Computed values

InGaZnO₄ with an amorphous structure, In atom (bonded to 4 O; 3.33 Å from the defect) at an O vacancy holding one H (charge +1; as H on metal; the missing O was bonded to 2 Ga and 1 Zn; nearest metals Ga at 1.8 Å, Zn at 2.0 Å, Ga at 2.8 Å, Zn at 3.2 Å and In at 3.3 Å) / HSE06 on r²SCAN geometries (remark: such values missed their lab check, which had only other elements; a learned potential made the glass) / QCC C_Q for In-115: 214 MHz
amorphous indium gallium zinc oxide with an atomic ratio of In:Ga:Zn = 4:1:1, In atom (bonded to 5 O; 3.98 Å from the defect) (the lower in coupling of 2 such) at an O vacancy (charge 0; the missing O was bonded to 2 In and 1 Ga; nearest metals In at 1.6 Å, In at 1.8 Å, Ga at 2.8 Å, In at 3.2 Å and In at 3.9 Å) / r²SCAN (remark: such values missed their lab check, which had only other elements; a learned potential made the glass; includes a lasting rearrangement of the glass; the sign means little, as η is near 1) / QCC C_Q for In-115: -310 MHz / η (EFG): 0.97
amorphous indium gallium zinc oxide with an atomic ratio of In:Ga:Zn = 10:1:1, In atom (bonded to 6 O; 3.75 Å from the defect) at an O vacancy holding two H (charge +2; as one H on metal and a hydroxyl; the missing O was bonded to 2 In, 1 Ga and 1 Zn; nearest metals In at 2.1 Å, Zn at 2.2 Å, In at 2.2 Å, Ga at 2.4 Å and Ga at 3.7 Å) / r²SCAN (remark: such values missed their lab check, which had only other elements; a learned potential made the glass) / QCC C_Q for In-115: 239 MHz / η (EFG): 0.76
amorphous In-Ga-Zn oxide (In:Ga:Zn = 3:2:1), In atom (bonded to 5 O; 3.74 Å from the defect) at an O vacancy (charge +2; the missing O was bonded to 2 In and 1 Ga; nearest metals In at 2.0 Å, In at 2.4 Å, Ga at 2.6 Å, Ga at 3.0 Å and Ga at 3.4 Å) / r²SCAN (remark: such values missed their lab check, which had only other elements; a learned potential made the glass; the sign means little, as η is near 1) / QCC C_Q for In-115: -151 MHz / η (EFG): 0.96
amorphous In-Ga-Zn oxide (In:Ga:Zn = 2:1:1), In atom (bonded to 5 O; 3.73 Å from the defect) at an O vacancy (charge 0; the missing O was bonded to 1 In and 2 Ga; nearest metals Ga at 1.6 Å, Ga at 1.6 Å, In at 2.1 Å, Zn at 3.2 Å and In at 3.2 Å) / HSE06 on r²SCAN geometries (remark: such values missed their lab check, which had only other elements; a learned potential made the glass; the sign means little, as η is near 1) / QCC C_Q for In-115: -295 MHz
amorphous indium gallium zinc oxide with an atomic ratio of In:Ga:Zn = 4:2:3, In atom (with a share of the trapped electrons; neighbours O at 2.09, 2.19, 2.26 and 2.32 Å; nearest metal Ga at 2.65 Å; 1.73 Å from the defect) at an O vacancy (charge 0; the missing O was bonded to 1 In and 2 Ga; nearest metals Ga at 1.5 Å, In at 1.7 Å, Ga at 2.9 Å, In at 3.0 Å and Zn at 3.2 Å) / r²SCAN (remark: such values missed their lab check, which had only other elements; a learned potential made the glass) / QCC C_Q for In-115: -344 MHz / η (EFG): 0.05